Crystal & Functional & Remark & Result \\
\hline
an adatom of Sb on free-standing monolayer 2H-MoSe2 & rev-vdW-DF2 & such values missed their lab check & E(+1/0) - E$_{VBM}$ 0.29 eV; donor ionization energy (+1/0) 1.21 eV; CTL (+1/0) w.r.t. vacuum -5.25 eV; acceptor ionization energy (0/-1) 1.32 eV; E$_{CBM}$ - E(0/-1) 0.17 eV; CTL (0/-1) w.r.t. vacuum -4.21 eV \\
one tin atom incorporated on the aluminum sublattice of NiAl at 4.2 Å below the Al/Ni-terminated (110) face & BEEF-vdW on rescaled rev-vdW-DF2 geometries & the same calculation in rev-vdW-DF2 missed its lab check on pure metals & E$_f$(Sn_Al) with μ_Sn from solid α-Sn and μ_Al from solid Al 1.68 eV \\